Calculated properties

[r2SCAN+rVV10] a-Sn₀.₅₄Zn₀.₃₁Zr₀.₀₈In₀.₀₇O₁.₆₅₅ (remark: a learned potential made the glass): mass per unit volume = 6.269 g/cm³, E-modulus = 110.240 GPa, mean cationic coordination number ⟨CN⟩ = 5.429, average bond length = 2.060 Å, E_form = -1.874 eV atom⁻¹
[r2SCAN+rVV10] a-Sn₀.₆Mg₀.₂₄Ge₀.₁₆O₁.₇₆ (remark: a learned potential made the glass): volumetric mass density = 5.67 g/cm³